Task: estimate the r2SCAN+rVV10 with HSE06 band edges result for a Te vacancy in orthorhombic Sr3TeS2 in Immm, orthorhombic (remark: further charges may be stable).
Answer: unpaired electrons (charge +2) 0.00, unpaired electrons (charge +1) 1 and unpaired electrons (charge 0) 0.00

Task: estimate the r2SCAN with HSE06 band edges result for a H interstitial in hexagonal SnBaSi3O9 in P-6c2, hexagonal (remark: further charges may be stable).
Answer: transition level above valence band (+1/-1) 4.24 eV and transition level below conduction band (+1/-1) 1.56 eV